Simulation summary

Within PBEsol on r2SCAN+rVV10 geometries, a ferroelectric Pca2_1 ZrO2(001) film sandwiched between Ti-terminated TiN(111) electrodes under short-circuit conditions (8 cation planes thick, rock-salt TiN strained to fit the film, abrupt single-domain model, polarization counted from cubic fluorite, with 1 O added for each outermost cation at its top interface, polarized toward the top interface) (remark: not checked against measurements) is found to have an electric field across the film thickness (negative when opposing the polarisation) of 1.2 MV/cm.

Within LDA on r2SCAN+rVV10 geometries, a shorted capacitor of polar (Pca21) ZrO2 (001) between Zr(0001) electrodes (8 cation planes thick, hcp Zr strained to fit the film, abrupt single-domain model, polarization counted from cubic fluorite) (remark: not checked against measurements; the electrode is strained by up to 6.2%; an electrode reconstructed) is found to have an electric field across the film thickness (negative when opposing the polarisation) of -0.7 MV/cm.

a tetragonal P42/nmc ZrO2 (100) film sandwiched between Rh(110) electrodes under short-circuit conditions (8 cation planes thick, clamped to the polar phase's lattice, pseudocubic indices, fourfold axis in the plane along the polar phase's long axis, fcc Rh strained to fit the film, abrupt single-domain model) was studied in TASK on r2SCAN+rVV10 geometries (remark: not checked against measurements), where its through-thickness electric field in the film (absolute value) equals 0.0 MV/cm.

a shorted capacitor of polar (Pca21) Hf0.5Zr0.5O2 (001) between Ti-ended TiN(111) electrodes (8 cation planes thick, ordered alloy, rock-salt TiN strained to fit the film, abrupt single-domain model, polarization counted from cubic fluorite, with Nb in place of the metal of the electrode's first plane at its top interface, polarized toward the top interface) was studied in LDA on r2SCAN+rVV10 geometries (remark: not checked against measurements), where its electric field across the film thickness (negative when opposing the polarisation) equals 4.3 MV/cm.

a ferroelectric Pca2_1 HfO2(001) film sandwiched between Ti-terminated TiN(111) electrodes under short-circuit conditions (8 cation planes thick, rock-salt TiN strained to fit the film, abrupt single-domain model, polarization counted from cubic fluorite, with 1/2 O added and 1/2 H added for each outermost cation at its top interface, polarized away from the top interface) was studied in RPBE on r2SCAN+rVV10 geometries (remark: not checked against measurements), where its electric field across the film thickness (negative when opposing the polarisation) equals 0.8 MV/cm.

Within RPBE on r2SCAN+rVV10 geometries, a shorted capacitor of tetragonal (P4mm) PbTiO3 (001) on SrO-ended SrRuO3(001) and under Pd(001) (17 cation planes thick, ending in TiO2, cubic perovskite SrRuO3 and fcc Pd strained to fit the film, abrupt single-domain model, polarized toward the top interface) (remark: not checked against measurements; sensitive to spin; a band edge is near the Fermi level in r2SCAN+rVV10, so carriers may spill into the film) is found to have an electric field across the film thickness (negative when opposing the polarisation) of -3.8 MV/cm.

Within PBEsol on r2SCAN+rVV10 geometries, a shorted metal-ferroelectric-metal structure of Pca2_1 ZrO2(001) with Mo(110) as top and bottom electrodes (8 cation planes thick, bcc Mo strained to fit the film, abrupt single-domain model, polarization counted from cubic fluorite, with 1/2 N added for each outermost cation at its top interface, polarized toward the top interface) (remark: not checked against measurements) is found to have an electric field across the film thickness (negative when opposing the polarisation) of -2.5 MV/cm.

the W(110)/w-Al0.67Sc0.33N(0001)/W(110) capacitor in short circuit (8 cation planes thick, ordered alloy with zigzag chains of the rarer cation, bcc W strained to fit the film, abrupt single-domain model, with 1/3 N added for each outermost cation at its top interface, polarized toward the top interface) was studied in PBEsol on r2SCAN+rVV10 geometries (remark: not checked against measurements), where its electric field across the film thickness (negative when opposing the polarisation) equals 3.4 MV/cm.

Within TASK on r2SCAN+rVV10 geometries, a shorted metal-ferroelectric-metal structure of Pca2_1 ZrO2(111) with Ru(0001) as top and bottom electrodes (6 cation planes thick, hcp Ru strained to fit the film, abrupt single-domain model, polarization counted from cubic fluorite, with 1/2 O removed for each outermost cation at its top interface, polarized toward the top interface) (remark: not checked against measurements) is found to have an electric field across the film thickness (negative when opposing the polarisation) of -1.0 MV/cm.

a shorted capacitor of polar (Pca21) Hf0.5Zr0.5O2 (001) between W(110) electrodes (8 cation planes thick, ordered alloy, bcc W strained to fit the film, abrupt single-domain model, polarization counted from cubic fluorite, with 1 O removed for each outermost cation at its top interface, polarized away from the top interface) was studied in r2SCAN+rVV10 (remark: not checked against measurements), where its electric field across the film thickness (negative when opposing the polarisation) equals 3.5 MV/cm.

Within RPBE on r2SCAN+rVV10 geometries, a hexagonal wurtzite Ga0.67Sc0.33N(0001) slab between the Rh-terminated (001) surfaces of two RhAl electrodes shorted together (8 cation planes thick, ordered alloy with zigzag chains of the rarer cation, CsCl-type RhAl strained to fit the film, abrupt single-domain model) (remark: not checked against measurements) is found to have an electric field across the film thickness (negative when opposing the polarisation) of -2.6 MV/cm.